Ge incorporated on the Ga sublattice in Ga₂SSe₂ [I4₁md] (1 in 12) was studied in PBEsol+D3(BJ) (remark: doubtful), where its total spin moment per cell equals 0.333 Bohr magnetons and its maximum site-projected spin moment equals 0.056 Bohr magnetons.
Within PBEsol, an Au₃Cu₂(1 1 0) slab [I4/mmm] (6.0 Å film) is found to have an electronic DOS in a window of about ±0.2 eV centered on the Fermi energy of 0.344 states/eV per atom.